[HSE06] GaPtZr in P6₃/mmc, #194, +1.5% [112̄0] uniaxial strain: DOS within ~0.2 eV of EF = 0.472 states/eV per atom, σ_uniaxial (tensile > 0) = 3.212 GPa
[N12] NiAgYB₂C in I4̄m2, #119: DOS within ~0.2 eV of EF = 0.462 states/eV per atom